ωB97M-V//ωB97X-D3(BJ) gives gaseous TaOI (name: iodooxotantalum) (remark: the singlet is spin-contaminated, so the true gap may differ much; a ground state's spin is unsure) a triplet-to-singlet electronic energy change of 0.02 eV.
r2SCAN-D4//ωB97X-D3(BJ) predicts that gaseous Ti(OEt)⁻ (triplet, anion of: ethoxotitanium) (remark: the singlet is spin-contaminated, so the true gap is probably about twice this) has a triplet-to-singlet electronic energy change of 0.38 eV.
PBE0-D3(BJ)//ωB97X-D3(BJ) predicts that gaseous TeH⁺ (triplet, cation of: tellurium monohydride) (remark: the singlet is spin-contaminated, so the true gap is probably about twice this) has a triplet-to-singlet electronic energy change of 0.39 eV.
PBE0-D3(BJ)//ωB97X-D3(BJ) predicts that gaseous AlMe(acac)⁻ (triplet, anion of: (acetylacetonato)(methyl)aluminium) (remark: the singlet is spin-contaminated, so the true gap is probably about twice this; a ground state's spin is unsure) has a triplet-to-singlet electronic energy change of 0.03 eV.
r2SCAN-D4//ωB97X-D3(BJ) predicts that gaseous Ta(NEtMe)2⁺ (triplet, rearranged, cation of: bis(ethylmethylamido)tantalum) (remark: the singlet is spin-contaminated, so the true gap may differ much; a ground state's spin is unsure) has a triplet-to-singlet electronic energy change of 0.12 eV.
r2SCAN-D4//ωB97X-D3(BJ) predicts that gaseous V(OiPr)2⁺ (triplet, cation of: diisopropoxovanadium) (remark: the singlet is spin-contaminated, so the true gap is probably about twice this) has a triplet-to-singlet electronic energy change of 0.15 eV.
B2GP-PLYP-D3(BJ)//ωB97X-D3(BJ) predicts that gaseous WF(OH) (name: fluoro(hydroxo)tungsten) (remark: the singlet is spin-contaminated, so the true gap is probably about twice this; a ground state's spin is unsure) has a triplet-to-singlet electronic energy change of 0.28 eV.
r2SCAN-D4//ωB97X-D3(BJ) gives gaseous CrO2Br⁻ (triplet, anion of: bromodioxochromium) (remark: the singlet is spin-contaminated, so the true gap is probably about twice this) a triplet-to-singlet electronic energy change of 0.23 eV.
r2SCAN-D4//ωB97X-D3(BJ) gives gaseous WO(OMe)⁺ (triplet, cation of: methoxooxotungsten) (remark: the singlet is spin-contaminated, so the true gap may differ much; a ground state's spin is unsure) a triplet-to-singlet electronic energy change of 0.10 eV.
ωB97M-V//ωB97X-D3(BJ) predicts that gaseous NbCl4⁻ (triplet, anion of: niobium tetrachloride) (remark: the singlet is spin-contaminated, so the true gap is probably about twice this) has a triplet-to-singlet electronic energy change of 0.32 eV.
PBE0-D3(BJ)//ωB97X-D3(BJ) predicts that gaseous MoCp(OH)2⁻ (triplet, anion of: (cyclopentadienyl)dihydroxomolybdenum) has a triplet-to-singlet electronic energy change of 0.20 eV.
ωB97M-V//ωB97X-D3(BJ) predicts that gaseous Fe(CO)3 (name: tricarbonyliron) (remark: the singlet is spin-contaminated, so the true gap is probably about twice this) has a triplet-to-singlet electronic energy change of 0.39 eV.